{"compound": "bixbyite In2O3", "space_group": "Ia-3", "system": "N–Zn defect pair (N_O–Zn_In), charge +3, spin 1/2, on the In site with 6 O at a mean 2.19 Å, about C1 symmetry, nucleus: In with 6 O at 2.11 to 2.36 Å, 3.43 Å from the atom with the most spin", "method": "HSE06", "remark": "the isotropic part lacks core polarization", "principal ¹¹⁵In hyperfine value (smallest in size) [MHz]": 29.6, "principal ¹¹⁵In hyperfine value (middle in size) [MHz]": 30.0, "principal ¹¹⁵In hyperfine value (largest in size) [MHz]": 41.5}
{"compound": "indium gallium zinc oxide InGaZnO4", "space_group": "P2/m", "system": "Li–W defect pair (Li_Zn–W_In), Ga and Zn ordered in rows, charge +1, spin 1/2, on the In site with 6 O at a mean 2.19 Å, about C1 symmetry, nucleus: In with 6 O at 2.13 to 2.29 Å, 3.34 Å from the atom with the most spin", "method": "HSE06", "remark": "sensitive to the k-mesh; the isotropic part lacks core polarization", "principal ¹¹⁵In hyperfine value (smallest in size) [MHz]": 397, "principal ¹¹⁵In hyperfine value (middle in size) [MHz]": 399, "principal ¹¹⁵In hyperfine value (largest in size) [MHz]": 416}